DFT results

HgCs₂SiCl₆ [Fm3̄m, #225] by r²SCAN+rVV10 shifted to the HSE06 gap -> refractive index n (λ → ∞) 1.89, high-frequency dielectric constant 3.57, refractive index at a wavelength of 589 nm 1.99, reciprocal dispersive power 9.1, lowest photon energy with direct absorption coefficient α_dir ≥ 1 μm⁻¹ 3.22 eV, theoretical offset of the absorption onset above the band gap 0.52 eV